Simulation summary

formula  symmetry  case  theory  result
Lu3Pd2Ga9  Immm  -  r2SCAN meta-GGA  density 9.33 g/cm³; energy above competing phases -2 meV/atom; cohesive energy 3.98 eV/atom; states at Fermi level 0.16 per eV per atom
(0001) K3Ag3As2 surface  R-3m  -  r2SCAN+rVV10  surface energy 0.36 J/m2
PtZn15Sn16Sb32  P-4  -  HSEsol  formation energy -0.09 eV/atom
Sc4MgAg3  Pmmm  -  r2SCAN meta-GGA  volume 20.6 Å³/atom
LuAg2  I4/mmm  -  r2SCAN+rVV10  bulk modulus 98 GPa
PbBiNi2O6  R3  -  r2SCAN+U  bulk modulus 140 GPa
CdZnTe2  I-42d  neutral Zn vacancy, Zn-rich  r2SCAN meta-GGA  formation energy 2.72 eV
(110) Y2BC2 surface  I4/mmm  -  r2SCAN+rVV10  surface energy 1.40 J/m2